## bare In₀.₅Ga₀.₅As(110) surface, surface Ga atom (bonded to 3 As, and to O of the adsorbate; 0.6 Å below the adsorbate-free surface's top heavy atom) beside intact adsorbed H2O, θ = 0.69 nm⁻²
r2SCAN+rVV10 results
remark: the alloy is an ordered stand-in
shortest Ga–As bond length: 2.45 Å
longest Ga–As bond length: 2.46 Å
Ga–O bond length to the adsorbate: 2.14 Å